Computed values

Crystal; Symmetry; System; Functional; Remark; Vacuum work function [eV]; experiment
TaW3Mo8 (001) surface; No. 71; film thickness 4.7 Å; DFT (PBEsol); -; 4.06; -
Pt2Sn5; -; (10-11)-oriented film, ~8 Å thick; HSE06 hybrid DFT; -; 4.28; -
VPd2Au2; I4/mmm; (110) surface, 5.9 Å film; r2SCAN+SOC; -; 4.89; -
Nb8Pd (001) surface; No. 69; film thickness 13.7 Å; DFT (PBEsol); -; 4.65; -
LaRu2AlO6 (010) surface; No. 31; film thickness 11.1 Å; r2SCAN meta-GGA; -; 3.38; -
TiAu4 (100) surface; No. 87; film thickness 6.5 Å; MS-B86bl; -; 4.91; -
Hf4MoGe3 (101) surface; No. 140; film thickness 9.3 Å; r2SCAN+SOC; -; 3.85; -
Sc2O (11-20) surface; No. 164; film thickness 8.0 Å; DFT-LDA; -; 2.54; -
Heusler NbCo2Al; Fm-3m; (110) surface, 6.3 Å film; r2SCAN meta-GGA; doubtful; 4.40; -
HfTa2SnSe8; No. 10; two-dimensional structure, 2-layer stack; rVV10; -; 5.43; -
Li2NiO2; -; (0001)-oriented film, thickness ≈ 10 Å, Cu substituted for the outermost Li; DFT (PBEsol); -; 4.32; -
ScAl2Si (100) surface; No. 119; film thickness 5.8 Å; HSE06 hybrid DFT; -; 3.74; -
Nb5In (110) surface; No. 123; film thickness 9.6 Å; HSE06 hybrid DFT; -; 4.64; -
Sc2ZrO; Cmmm; (100) surface, 7.2 Å film; HSE06 hybrid DFT; -; 3.68; -
Cu3Sn; Pm-3m; (111) surface, 6.6 Å film; rMS-RPBEl; doubtful; 4.40; -
HfMn4As2 (001) surface; No. 136; film thickness 9.4 Å; DFT (PBEsol); doubtful; 4.27; -
Zr2Ga; P63/mmc; (10-10) surface, 12.5 Å film; HSE12s; -; 3.73; -
AuSn3Sb (001) surface; No. 14; film thickness 17.8 Å; r2SCAN meta-GGA; -; 4.21; -
NbPd; -; (100)-oriented film, ca. 9 Å thick, in the ordered crystal's own setting; HSEsol; -; 4.46; -
PdAl4Si (110) surface; No. 141; film thickness 6.3 Å; TM; -; 4.48; -
SrAgZn2In (100) surface; No. 44; film thickness 4.3 Å; HISS; -; 3.44; -
Ti3Nb2Ru5 (110) surface; No. 10; film thickness 5.6 Å; DFT (PBEsol); -; 3.89; -
Fe2Co2Ni (11-20) surface; No. 160; film thickness 3.7 Å; r2SCAN meta-GGA; -; 3.99; -
Ba3Sr3Ca (0001) surface; No. 176; film thickness 6.9 Å; vdW-DF-cx; doubtful; 0.83; -
MgYPd (001) surface; No. 62; film thickness 4.3 Å; DFT (PBEsol); doubtful; 2.68; -
BaPdGeSi2 (100) surface; No. 107; film thickness 4.4 Å; HSE06 hybrid DFT; -; 3.52; -
HfSi2 (hafnium disilicide); No. 180; (11-20)-oriented surface, film thickness 10.6 Å; MS-B86bl; -; 3.26; HfSi2 (Cmcm): work function 4.51 eV (298 K)
NbMoSi (001) surface; No. 62; film thickness 12.0 Å; HSE12s; -; 4.51; -
CaCu2Al (11-20) surface; No. 160; film thickness 6.3 Å; HSE12s; -; 3.46; -
LaNiAu2 (001) surface; No. 63; film thickness 3.7 Å; HSE06 hybrid DFT; doubtful; 4.66; -
InSn (001) surface; No. 59; film thickness 6.7 Å; HISS; doubtful; 4.45; -
W2Cr; -; (101)-oriented film, ≈12-Å-thick layer, film plane {310} in the underlying cubic frame; DFT (PBEsol); -; 3.92; -